Computed values

Crystal  Space group  Functional  Average volume per atom [Å³/atom]
Hf2Rb4B7N7F12  P3  r2SCAN meta-GGA  15
NiCo2Mn2Sb2  Pmn2_1  r2SCAN meta-GGA  15